First-principles data

Within r2SCAN, an O atom (neighbours Ga at 1.92 Å (which has 4 O), Ga at 2.12 Å (5 O), In at 2.16 Å (5 O), In at 2.22 Å (5 O); 3.6 Å from the defect) at interstitial H (charge -1; as H on metal; nearest metals Zn at 1.7 Å, In at 1.9 Å, Zn at 2.6 Å, Zn at 3.4 Å and Ga at 3.4 Å) in InGaZnO4 (amorphous) (remark: such values missed their lab check; a learned potential made the glass; usually not the lowest form at this charge) is found to have a NQCC C_Q for ¹⁷O of 2.98 MHz and an EFG asymmetry parameter η of 0.32.